| crystal | symmetry | method | result |
|---|---|---|---|
| rhombohedral ZnIr3Pu2 | No. 166 | r2SCAN | mean Bader charge (Pu) 1.30 e; mean Bader charge (Ir) -0.96 e; mean Bader charge (Zn) 0.29 e |
| orthorhombic PbCaBa | No. 62 | r2SCAN | electron density of states mass 0.43 m_e; effective density of conduction states at 300 K 7.2e+18 per cm³; distance to the next conduction band 0.44 eV; hole mass 0.77 m_e; hole density of states mass 2.1 m_e; effective density of valence states at 300 K 7.6e+19 per cm³ |
| triclinic Cu2Fe3SbP6O24 | No. 1 | r²SCAN+U | effective density of valence states at 300 K 3.3e+20 per cm³; distance to the next valence band of its spin 0.44 eV; distance to the valence top of the other spin 0.39 eV |
| orthorhombic AlBiAg2Se4 | No. 31 | r²SCAN shifted to the HSE06 gap with spin–orbit coupling | refractive index at 589 nm (along a) 3.41; refractive index at 589 nm (along b) 3.10; refractive index at 589 nm (along c) 3.53 |
| monoclinic W2PrCsO8 | No. 15 | r2SCAN | nearest neighbours (W–O) 1.77 Å; nearest neighbours (Pr–O) 2.42 Å; nearest neighbours (Cs–O) 3.00 Å |
| K3VCl6 | P21/c | HSE06 | computed least direct gap 3.11 eV |
| monoclinic W2Sc4Si3C3 | No. 15 | r2SCAN | volume 14.6 Å³/atom |
| monoclinic Cu5Ni | No. 12 | r2SCAN | unscreened plasma energy of free electrons 6.93 eV; least unscreened plasma energy over polarisations 6.88 eV; lowest plasmon 10.55 eV; plasmonic quality −ε1/ε2 at 633 nm 0.73; sunlight absorbed by an opaque piece 29 %; daylight through a 10 nm film 28 % |